Computed values

r2SCAN run on rhombohedral BaSrS2O6 (space group R-3) (remark: doubtful: two programs disagree under PBEsol) finished: theoretical Eg (direct) = 5.160 eV
optB86b-vdW run on tetragonal Rh2PdZn3 (space group P4/mmm), at p = 12 GPa finished: volume = 12.9 Å³ per atom
PBEsol run on In2GaAl2As5 (space group Imm2) finished: compression modulus = 64 GPa
HSE06 run on Ti3S2Se4 (space group P-3m1) finished: theoretical bandgap energy = 0.00 eV
MACE-MPA-0 (machine-learned potential) run on orthorhombic RbInSe (space group Cmcm), [010] axis strained by +2%, remaining dimensions unchanged (remark: without LO-TO splitting) finished: highest-frequency Γ mode without LO–TO splitting = 160 cm^-1
r2SCAN run on orthorhombic V3Cu (space group Cmmm) finished: volume = 12.8 Å³ per atom
TM run on tetragonal La2PSb (space group P4/mmm), lattice parameters set to La2AsSb values finished: D(E) averaged from about 0.2 eV below to about 0.2 eV above EF = 0.097 states/eV per atom
CHGNet 0.3.0 (machine-learned potential) run on orthorhombic Cd3S2Se (space group Immm), at p = 1 GPa finished: volume = 21.5 Å³ per atom
HSE06 run on rhombohedral CdZn3Se2Te2 (space group R3m), [11-20] axis strained uniaxially by +0.75% (remark: without LO-TO splitting) finished: highest-frequency Γ mode without LO–TO splitting = 222 cm^-1
HSE06 run on Ag2GeS2Te (space group Cmc21), +1.5% shear strain between [010] and [001] (remark: without LO-TO splitting) finished: highest-frequency Γ mode without LO–TO splitting = 406 cm^-1
r2SCAN run on trigonal SnSi3 (space group P-3m1), [0001] axis strained by +4.5%, remaining dimensions unchanged finished: mean nearest-neighbor separation = 2.466 Å, distance from silicon to the closest atom in its first coordination shell = 2.429 Å, first-shell Si bond distance (max.) = 2.710 Å
HSE06 run on tetragonal CuInTe2 (space group I-42d), -1.5% (110) biaxial strain, out-of-plane dimension fixed (remark: without LO-TO splitting) finished: highest-frequency Γ mode without LO–TO splitting = 180 cm^-1